Calculated properties

[DFT (r2SCAN)] Al5AuS8 (F-43m, cubic): average electron effective mass = 0.25 m₀
[RPBE] Ta3NbO10 (Cm), +0.75% biaxial strain in the (100) plane (remark: doubtful): average electron effective mass = 0.44 m₀
[r²SCAN+D3(BJ)] ordered In0.25Ga0.75S (P3m1, trigonal) (remark: doubtful): average electron effective mass = 0.52 m₀
[DFT (PBE)] In3Ga3WO12 (R3): average electron effective mass = 0.28 m₀
[DFT (LDA)] BrFNa (I4/mmm, tetragonal), at 3 GPa: average electron effective mass = 0.57 m₀
[r²SCAN+D3(BJ)] SSeSn (Cm, monoclinic), -1% biaxial strain in the (001) plane (remark: doubtful: the k-points may have missed a band edge, or a crossing of bands): average electron effective mass = 0.37 m₀
[PBE+D3] GaIn2P3 (Imm2, orthorhombic), -0.75% uniaxial strain along [100]: average electron effective mass = 0.06 m₀
[revTPSS] KLaSn2O6 (P4/mmm): average electron effective mass = 0.21 m₀
[DFT (PBEsol)] 15R-silicon carbide (R3m, rhombohedral), +1% biaxial strain in the (0001) plane: average electron effective mass = 0.34 m₀ [observed: unstrained SiC (15R, R3m): electron mass = 1 m_e]
[DFT (PBE)] ordered In0.5Ga0.5AlS3 (P-3m1, trigonal): average electron effective mass = 0.46 m₀
[GLLB-SC] AsB3O6 (C2): average electron effective mass = 1.34 m₀
[DFT (PBE)] La2LuO6Sc (Pm, monoclinic): average electron effective mass = 0.67 m₀
[PBE+D3] zinc metastannate (R32, rhombohedral): average electron effective mass = 0.17 m₀
[LDA+U] HfGeO4 (Pmn21): average electron effective mass = 0.36 m₀
[PBEsol+D3] orthorhombic silicon diselenide, +1.5% biaxial strain in the (001) plane (remark: doubtful: it relaxed to a cell whose proportions differ from the given one's by over 8%): average electron effective mass = 0.51 m₀
[DFT (PBEsol)] ordered YIn0.5Ga0.5O3 (P-6m2, hexagonal), -1% uniaxial strain along [11-20]: average electron effective mass = 0.37 m₀